Simulation summary

Compound & Case & Functional & Remark & Result \\
\hline
monoclinic hafnium dioxide & N substitutional on O (NO), on the O site with 3 Hf neighbours at a mean 2.08 Å, net spin 0 μB at charge +1 and 1 μB at charge 0 & r²SCAN & one charge is never the lowest (negative U); a lower electronic state was found; one vibration describes it poorly; from an extrapolated curve; such values missed their lab check & Huang Rhys factor (charge 0, from the geometry of charge +1) 110 \\
alpha-quartz silicon dioxide & B-H pair ($\mathrm{B_{Si}}$–$\mathrm{H_{i}}$), net spin 1 μB at charge -1 and 0 μB at charge -2 & DD-r2SCAN & one charge is never the lowest (negative U); it has rearranged away from the named sites; the pair isn't bound at some charges; one vibration describes it poorly; such values missed their lab check & Huang Rhys factor (charge -1, from the geometry of charge -2) 81; effective phonon energy (charge -1, along the -1/-2 configuration coordinate) 33 meV; Huang Rhys factor (charge -2, from the geometry of charge -1) 45; effective phonon energy (charge -2, along the -1/-2 configuration coordinate) 61 meV; emission width at 0 K (hole capture at charge -2) 0.78 eV \\
beta-trisilicon tetranitride & P substitutional on N (PN), on the N site with 3 Si neighbours at a mean 1.74 Å, net spin 1 μB at charge +1 and 0 μB at charge 0, in a metastable form at charge +1 & HSE & one charge is never the lowest (negative U); one vibration describes it poorly; from an extrapolated curve; such values missed their lab check & Huang Rhys factor (charge +1, from the geometry of charge 0) 38 \\